Simulation summary

According to DFT (r2SCAN), monoclinic TiPd3Pt6 (space group P21/m) has a theoretical band gap in the presence of spin-orbit coupling of 0.00 eV.
According to hybrid DFT (HSE06), Sc6GeTe3Se2 (space group C2/m) has a theoretical band gap in the presence of spin-orbit coupling of 0.00 eV.
At the DFT (r2SCAN) level, orthorhombic Ba3Au3Zn8 (space group Immm) shows a theoretical band gap in the presence of spin-orbit coupling of 0.00 eV.
At the DFT (r2SCAN) level, orthorhombic Pa2OsSi2 (space group Immm) shows a theoretical band gap in the presence of spin-orbit coupling of 0.00 eV.
According to DFT (r2SCAN), orthorhombic Pd3Cu2Au3 (space group Pmmm) has a theoretical band gap in the presence of spin-orbit coupling of 0.00 eV.
According to DFT (r2SCAN), orthorhombic Gd3Pd6Sb5 (space group Pmmn) has a theoretical band gap in the presence of spin-orbit coupling of 0.00 eV.
At the DFT (r2SCAN) level, tetragonal Ag6GaSb (space group P4/mmm) shows a theoretical band gap in the presence of spin-orbit coupling of 0.00 eV.
At the DFT (r2SCAN) level, monoclinic Ni4Rh3Ir (space group C2/m) shows a theoretical band gap in the presence of spin-orbit coupling of 0.00 eV.
At the DFT (r2SCAN) level, tetragonal Zr2Pd9Sn (space group P4/mmm) shows a theoretical band gap in the presence of spin-orbit coupling of 0.00 eV.
According to DFT (r2SCAN), Sr3MgIr8 (space group R3m) has a theoretical band gap in the presence of spin-orbit coupling of 0.00 eV.
According to r2SCAN+rVV10, monoclinic Zr2TaSe6 (space group C2/m) has a theoretical band gap in the presence of spin-orbit coupling of 0.00 eV.
At the r2SCAN+rVV10 level, trigonal Fr3Sn2Br9 (space group P-3m1) shows a theoretical band gap in the presence of spin-orbit coupling of 0.00 eV.
According to DFT (r2SCAN), Pu2Mo3Si4 (space group P21/c) has a theoretical band gap in the presence of spin-orbit coupling of 0.00 eV.
At the hybrid DFT (HSE06) level, tetragonal Sr3Ta5O15 (space group P4/mbm) shows a theoretical band gap in the presence of spin-orbit coupling of 0.00 eV.
According to DFT (r2SCAN), monoclinic Ti4Au2Ga5 (space group P2/m) has a theoretical band gap in the presence of spin-orbit coupling of 0.00 eV.
According to DFT (r2SCAN), Hf3AlB4 (space group Pmmm) has a theoretical band gap in the presence of spin-orbit coupling of 0.00 eV.